Simulation summary

Within r²SCAN+U+rVV10, a (100) slab of Cu2Ti5O12 (copper titanium oxide) in P-1, no. 2 is found to have an ionization potential of 6.45 eV. Within GGA-PBEsol, Ti7N8 (titanium nitride) in P-43m, no. 215 is found to have a formation energy of -1.75 eV per atom. Within r²SCAN+rVV10, Cs2HfTe3 in P21/c is found to have a volume of 40.6 Å³ per atom. Ag15Cu8HgP8O32 in P1, no. 1 was studied in r²SCAN, where its volume equals 12.8 Å³ per atom.